Simulation summary

r2SCAN+D3(BJ) run on vanadium titanium molybdenum sulfide (VTiMoS6) in P3m1, No. 156 finished: ΔEf = -1.19 eV/atom
r2SCAN+rVV10 run on cubic perovskite TlNiF3 in Pm-3m, No. 221 (remark: not the ground state) finished: ΔEf = -2.15 eV/atom
SevenNet-0 (machine-learned potential) run on indium copper oxide (InCuO) in P21/m, No. 11 (remark: doubtful: it relaxed to a cell whose proportions differ from the given one's by over 8%) finished: ΔEf = -0.58 eV/atom
PBEsol run on scandium aluminum gallium nitride (ScAl2GaN4) in Cmmm, No. 65 finished: ΔEf = -1.17 eV/atom
HSE06 run on InAlS2 in I-42d (remark: doubtful: it includes the strain energy of another functional's geometry) finished: ΔEf = -0.81 eV/atom
SevenNet-l3i5 (machine-learned potential) run on manganese cobalt tin silicide (Mn4Co8Sn3Si) in R-3m, No. 166 finished: ΔEf = -0.21 eV/atom
SCAN+rVV10 run on C9H10N2 in P21 (remark: doubtful: it includes the strain energy of another functional's geometry) finished: ΔEf = -0.07 eV/atom
r2SCAN run on Hf3WSi2C6 in P3m1 finished: ΔEf = -0.08 eV/atom
HSE06 run on nickel silver antimonide (Ni5Ag2Sb) in I4/mmm, No. 139 finished: ΔEf = 0.07 eV/atom
WC run on Rh8Fe in I4/mmm (remark: doubtful: it includes the strain energy of another functional's geometry) finished: ΔEf = -0.01 eV/atom
MS0 run on strontium boride (SrB6) in Pm-3m, No. 221 finished: ΔEf = -0.48 eV/atom [experiment: formation enthalpy = -50.4 kcal/mol (298 K)]
HSE06 run on Hf4MoIr3 in I4/mmm (remark: doubtful: it includes the strain energy of another functional's geometry) finished: ΔEf = -0.92 eV/atom
r2SCAN+rVV10 run on TlSnGaF6 in P3 finished: ΔEf = -2.55 eV/atom
HSE06+D3(BJ) run on PdNS2F6 in Cmmm, No. 65 (remark: doubtful: it includes the strain energy of another functional's geometry) finished: ΔEf = -0.75 eV/atom
rVV10 run on HfTaS2Se2 in P-3m1, No. 164 finished: ΔEf = -1.20 eV/atom
MS0 run on Al2BNP2 in Cm (remark: doubtful: it includes the strain energy of another functional's geometry) finished: ΔEf = -0.70 eV/atom
vdW-DF-cx run on Ti-Ni-Zn compound Ti2Ni2Zn3 in C2/m, No. 12 (remark: doubtful: it includes the strain energy of another functional's geometry) finished: ΔEf = -0.33 eV/atom
PET-OMAD-S (machine-learned potential) run on InSbTe2 in Imma, No. 74 finished: ΔEf = -0.17 eV/atom
MACE-MPA-0 (machine-learned potential) run on cadmium copper arsenide (CdCuAs) in I41md, No. 109 finished: ΔEf = 0.09 eV/atom
HSE06 run on MnFeSn in Pnma (remark: doubtful) finished: ΔEf = 0.01 eV/atom
HSE06 run on CsKLiSb in P21/m (remark: doubtful: it includes the strain energy of another functional's geometry) finished: ΔEf = -0.54 eV/atom
PET-OMat-S (machine-learned potential) run on tantalum platinum selenide (TaPtSe4) in P-3m1, No. 164, ordering with P-3m1 symmetry, 50% of pairs unlike (remark: doubtful: it includes the strain energy of another functional's geometry) finished: ΔEf = -0.50 eV/atom
SCAN run on magnesium aluminum cadmium sulfide (Mg2Al2CdS6) in C2/m, No. 12 (remark: doubtful: it includes the strain energy of another functional's geometry) finished: ΔEf = -1.27 eV/atom
r2SCAN run on SrZnSi2O6 in R-3, No. 148 finished: ΔEf = -2.67 eV/atom